Computed values

## RhAl in Pm$\bar{3}$m, bound Br–vacancy pair, with the vacancy on the Rh site,, Br next to 8 Al and 6 Rh
r2SCAN+rVV10 on rescaled r2SCAN geometries results
remark: not checked against measurements; the small cell strains the interstitial, raising its energy
ZPE-uncorrected E$_{bind}$(Br_i–vacancy) with attraction taken as positive: 5.43 eV
zero-point-corrected vacancy binding energy E$_{bind}$ of interstitial Br (ZPE from r2SCAN, positive when binding is favorable): 5.45 eV